Calculations on one Ti atom on free-standing monolayer 1H-MoSe2 with O in place of one Se of the upper face (where it lands from above, in a periodic sheet of 81 atoms) with HSE06+rVV10 on r²SCAN+rVV10 geometries yield an E$_{HOMO}$ − E$_{vac}$ (atom side) of -4.57 eV and an absolute LUMO level on the vacuum scale, atom side of -3.80 eV.
With r²SCAN+rVV10, we obtain for single Sn atom on unsupported 1H-phase MoSe$_2$ monolayer with a pore left by removing one Mo and its full shell of six Se (initial adsorption site, periodic layer of 74 atoms per supercell) an E$_{HOMO}$ − E$_{vac}$ (atom side) of -5.49 eV and an absolute LUMO level on the vacuum scale, atom side of -5.04 eV.
Calculations on Sr single atom on defective free-standing 1H-MoS$_2$ monolayer with a four-atom vacancy (1 Mo + 3 neighbouring S) cut from the upper side (adsorbed from above, 77-atom sheet supercell) with HSE06+rVV10 on r²SCAN+rVV10 geometries yield an E$_{HOMO}$ − E$_{vac}$ (atom side) of -4.89 eV and an absolute LUMO level on the vacuum scale, atom side of -4.08 eV.
With HSE06+rVV10 on r²SCAN+rVV10 geometries, we obtain for individual Au atom on a free-standing 1H-WSe$_2$ membrane with a single-atom W vacancy (adsorbed from above, 80-atom sheet supercell) an E$_{HOMO}$ − E$_{vac}$ (atom side) of -5.16 eV and an absolute LUMO level on the vacuum scale, atom side of -4.39 eV.